When a (100) slab of Tl2HSBr (thickness: approx. 12 Å, indexing: ordered cell) is calculated with DFT-LDA, the electron affinity is 3.4 eV.
When the (001) surface of Pb2PdCl6 (P21/c) (4.0 Å film) is calculated with HISS+SOC, the electron affinity is 4.3 eV.
We ran r²SCAN on a (11-20) slab of Cs3K2AuAs2 (~9 Å thick, indexed on the ordered crystal's axes, outermost Au replaced by Cu) and found that its electron affinity is 1.8 eV.
When the (110) surface of calcium silicon nitride (I-42d) (slab thickness = 5.5 Å) is calculated with GGA-PBEsol, the electron affinity is 1.9 eV.
We ran MS0 on the (010) surface of MgZnSe2 (Pmc21) (14.2 Å film) and found that its electron affinity is 3.4 eV.
When the (100) surface of stannite Cu2HgSiTe4 (I-42m) (slab thickness = 15.2 Å) is calculated with BEEF-vdW, the electron affinity is 4.9 eV.
We ran HSE12s on a (100) slab of Zn2Ge3O8 (thickness: approx. 10 Å, indexing: ordered cell) and found that its electron affinity is 3.1 eV.
When the (110) surface of cesium tetrahydroborate (F-43m) (slab thickness = 12.8 Å) is calculated with HSE, the electron affinity is 0.9 eV.
We ran HSE12+SOC on a two-dimensional (2D) nanosheet of molybdenum ditelluride and found that its electron affinity is 3.6 eV.
When the (100) surface of gallium(III) arsenide (P42/mnm) (slab thickness = 17.3 Å) is calculated with HSE, the electron affinity is 3.8 eV. Experimentally, GaAs (F-43m) has an electron affinity of 4 eV (single crystal, (100) face, photoemission yield spectroscopy).
We ran r²SCAN on the (110) surface of Ra2Si (Fm-3m) (slab thickness = 11.4 Å) and found that its electron affinity is 2.3 eV.
We ran LAK on the (001) surface of Pb3SeTe2 (Immm) (20.1 Å film) and found that its electron affinity is 4.1 eV.
When the (010) surface of strontium metavanadate (C2/m) (slab thickness = 7.3 Å) is calculated with r²SCAN, the electron affinity is 3.6 eV.
When the (010) surface of Ag3Cd2BiO6 (C2/m) (10.1 Å film) is calculated with HSE (remark: doubtful: this k-mesh is coarse for a metal), the electron affinity is 4.7 eV.
We ran DFT-LDA on the (100) surface of Ag2SiS3 (Cmc21) (slab thickness = 5.7 Å) and found that its electron affinity is 4.1 eV.
We ran TM on a sheet of Hf3S2SeTe3 (P31m) (1 layer) and found that its electron affinity is 4.6 eV.
We ran HLE17 on the (010) surface of Sc2Zr2O7 (C2/m) (slab thickness = 8.9 Å) and found that its electron affinity is 4.4 eV.
When the (001) surface of IrPTe (Pbca) (slab thickness = 6.1 Å) is calculated with rev-vdW-DF2, the electron affinity is 4.5 eV.
We ran GGA-PBEsol on the (100) surface of matlockite-type BaFCl (P4/nmm) (slab thickness = 10.9 Å) and found that its electron affinity is 1.1 eV.
We ran HISS on the (11-20) surface of BaLaNO (R3m) (9.4 Å film) and found that its electron affinity is 1.0 eV.
When the (11-20) surface of ordered PbS0.5Te0.5 (R3m) (slab thickness = 6.4 Å) is calculated with MS0, the electron affinity is 3.5 eV.
When the (10-10) surface of Ba3Se2Po (P-3m1) (4.1 Å film) is calculated with HSE, the electron affinity is 2.2 eV.
When the (11-20) surface of barium zinc oxysulfide (P3m1) (slab thickness = 8.0 Å) is calculated with r²SCAN, the electron affinity is 1.6 eV.
When the (100) surface of ordered Mg0.5Zn0.5O (P4/nmm) (slab thickness = 7.5 Å) is calculated with HISS, the electron affinity is 2.9 eV.